When Sc<sub>2</sub>AuIn (P4/mmm, tetragonal) (at a pressure of 2 GPa) is calculated with LDA, the electronic DOS in a window of about ±0.2 eV centered on the Fermi energy is 0.759 states/eV per atom. We ran r2SCAN on Au<sub>2</sub>AgSn<sub>2</sub> (P-3m1, trigonal) and found that its electronic DOS in a window of about ±0.2 eV centered on the Fermi energy is 0.327 states/eV per atom, its Drude plasma energy ħω_p averaged over directions is 6.682 eV, its ħω_p,ab is 6.207 eV, its Drude plasma energy ħω_p along the c axis is 7.543 eV, its orientation-averaged ρλ product is 12.79 10⁻¹⁶ Ω m² and its product of resistivity and electron mean free path in the ab plane is 13.82 10⁻¹⁶ Ω m². We ran HSE12s on SrCoSi (P4/nmm, tetragonal) and found that its electronic DOS in a window of about ±0.2 eV centered on the Fermi energy is 0.399 states/eV per atom. We ran LDA on MoWO<sub>5</sub> (I4mm, tetragonal) and found that its electronic DOS in a window of about ±0.2 eV centered on the Fermi energy is 0.396 states/eV per atom. When ZrRuRhZn (Pmmm, orthorhombic) is calculated with WC, the electronic DOS in a window of about ±0.2 eV centered on the Fermi energy is 0.581 states/eV per atom and the mean carrier speed at the Fermi energy is 3.861 10⁵ m/s. When La<sub>2</sub>Ag<sub>2</sub>SiZn (P3m1, trigonal) (lattice parameters set to La<sub>2</sub>Ag<sub>2</sub>SiSn values) is calculated with r2SCAN, the electronic DOS in a window of about ±0.2 eV centered on the Fermi energy is 0.915 states/eV per atom, the Drude plasma energy ħω_p averaged over directions is 3.244 eV, the ħω_p,ab is 3.199 eV, the Drude plasma energy ħω_p along the c axis is 3.331 eV, the orientation-averaged ρλ product is 15.98 10⁻¹⁶ Ω m² and the product of resistivity and electron mean free path in the ab plane is 18.17 10⁻¹⁶ Ω m². When V<sub>2</sub>W (I4/mmm, tetragonal) (lattice parameters set to Nb<sub>2</sub>W values) is calculated with r2SCAN, the electronic DOS in a window of about ±0.2 eV centered on the Fermi energy is 1.490 states/eV per atom, the mean carrier speed at the Fermi energy is 2.973 10⁵ m/s, the Drude plasma energy ħω_p averaged over directions is 5.055 eV, the ħω_p,ab is 5.489 eV, the Drude plasma energy ħω_p along the c axis is 4.051 eV and the orientation-averaged ρλ product is 7.046 10⁻¹⁶ Ω m². When LaCuSn (P63mc) is calculated with TASK, the electronic DOS in a window of about ±0.2 eV centered on the Fermi energy is 0.146 states/eV per atom. When WZn<sub>2</sub>Ga (P4/mmm, tetragonal) is calculated with HSE06, the electronic DOS in a window of about ±0.2 eV centered on the Fermi energy is 0.423 states/eV per atom, the mean carrier speed at the Fermi energy is 5.432 10⁵ m/s, the VRH shear modulus G is 64.34 GPa, the polycrystalline Young's modulus (Hill) is 169.5 GPa, the second-order elastic constant C<sub>11</sub> is 207.8 GPa and the second-order elastic constant C<sub>12</sub> is 128.1 GPa. We ran PBEsol on YZrSnC (P6<sub>3</sub>mc, hexagonal) and found that its electronic DOS in a window of about ±0.2 eV centered on the Fermi energy is 0.262 states/eV per atom, its VRH shear modulus G is 72.69 GPa, its polycrystalline Young's modulus (Hill) is 178.8 GPa, its second-order elastic constant C<sub>11</sub> is 211.7 GPa, its second-order elastic constant C<sub>12</sub> is 60.26 GPa and its second-order elastic constant C<sub>13</sub> is 60.59 GPa. We ran LDA on CuNiSb (P4/nmm, tetragonal) (lattice parameters set to RhNiSb values) and found that its electronic DOS in a window of about ±0.2 eV centered on the Fermi energy is 0.666 states/eV per atom. We ran r²SCAN-L on AgSi (P2<sub>1</sub>/m, monoclinic) (lattice parameters set to MgSi values) and found that its electronic DOS in a window of about ±0.2 eV centered on the Fermi energy is 0.208 states/eV per atom and its mean carrier speed at the Fermi energy is 8.982 10⁵ m/s. We ran PBEsol on B19 TiPd ((100) biaxial strain, ε = +2.4%) and found that its electronic DOS in a window of about ±0.2 eV centered on the Fermi energy is 1.226 states/eV per atom, its mean carrier speed at the Fermi energy is 2.738 10⁵ m/s, its strain energy is 11.62 meV atom⁻¹ and its mean in-plane stress σ<sub>∥</sub> (positive = tensile) is 5.336 GPa. We ran MS2 on Sc<sub>3</sub>Rh<sub>2</sub>In<sub>3</sub> (P-62m, hexagonal) and found that its electronic DOS in a window of about ±0.2 eV centered on the Fermi energy is 0.643 states/eV per atom. We ran HSE06 on L21 ScCu<sub>2</sub>Al and found that its electronic DOS in a window of about ±0.2 eV centered on the Fermi energy is 0.288 states/eV per atom and its mean carrier speed at the Fermi energy is 7.310 10⁵ m/s. We ran PBEsol+SOC on CoRu<sub>7</sub> (Fm-3m, cubic) and found that its electronic DOS in a window of about ±0.2 eV centered on the Fermi energy is 1.016 states/eV per atom. When Ge<sub>5</sub>C (Imm2, orthorhombic) is calculated with LDA, the electronic DOS in a window of about ±0.2 eV centered on the Fermi energy is 0.073 states/eV per atom. We ran PBEsol on hcp Pd (P63/mmc) and found that its electronic DOS in a window of about ±0.2 eV centered on the Fermi energy is 2.385 states/eV per atom, its VRH shear modulus G is 45.16 GPa, its polycrystalline Young's modulus (Hill) is 126.2 GPa, its second-order elastic constant C<sub>11</sub> is 281.3 GPa, its second-order elastic constant C<sub>12</sub> is 192.2 GPa and its second-order elastic constant C<sub>13</sub> is 148.2 GPa. In experiments on Pd (Fm-3m), the shear modulus is 48.1 GPa (293 K) and the Young's modulus is 113 GPa (polycrystal, 291 K, cast, static or longitudinal vibrations). When Hf<sub>3</sub>FeRh<sub>2</sub> (P4/mmm, tetragonal) is calculated with r2SCAN, the electronic DOS in a window of about ±0.2 eV centered on the Fermi energy is 0.651 states/eV per atom, the spin polarization P close to the Fermi level is 21.72 % and the largest local magnetic moment (spin contribution) is 1.664 μB. We ran PBEsol on RhIr<sub>2</sub>Al<sub>4</sub> (R-3m, rhombohedral) and found that its electronic DOS in a window of about ±0.2 eV centered on the Fermi energy is 0.422 states/eV per atom, its VRH shear modulus G is 81.07 GPa, its polycrystalline Young's modulus (Hill) is 212.8 GPa, its second-order elastic constant C<sub>11</sub> is 319.8 GPa, its second-order elastic constant C<sub>12</sub> is 131.7 GPa and its second-order elastic constant C<sub>13</sub> is 128.2 GPa. We ran HSEsol on NbIrCo2 (P4/mmm) (+1.6% biaxial strain in the (110) plane) and found that its electronic DOS in a window of about ±0.2 eV centered on the Fermi energy is 0.313 states/eV per atom, its mean carrier speed at the Fermi energy is 5.383 10⁵ m/s, its strain energy is 12.25 meV atom⁻¹ and its mean in-plane stress σ<sub>∥</sub> (positive = tensile) is 9.715 GPa. When B2 NiMn (Pm-3m) (+4.5% uniaxial strain along [111]) is calculated with PBEsol, the electronic DOS in a window of about ±0.2 eV centered on the Fermi energy is 0.784 states/eV per atom, the mean carrier speed at the Fermi energy is 3.236 10⁵ m/s, the spin polarization P close to the Fermi level is -63.60 %, the largest local magnetic moment (spin contribution) is 3.454 μB, the strain energy is 18.73 meV atom⁻¹ and the uniaxial normal stress (compression negative) is 10.74 GPa. When Mn2CoGe (F-43m) (-3% biaxial strain in the (001) plane, other dimensions held) is calculated with rSCAN (remark: doubtful: the run may have ended in a false, metastable or unconverged electronic or spin state), the electronic DOS in a window of about ±0.2 eV centered on the Fermi energy is 0.789 states/eV per atom, the mean carrier speed at the Fermi energy is 3.111 10⁵ m/s, the spin polarization P close to the Fermi level is -51.04 % and the largest local magnetic moment (spin contribution) is 3.570 μB. When Li<sub>2</sub>PtIn (F-43m, cubic) is calculated with LDA, the electronic DOS in a window of about ±0.2 eV centered on the Fermi energy is 0.345 states/eV per atom and the mean carrier speed at the Fermi energy is 8.957 10⁵ m/s.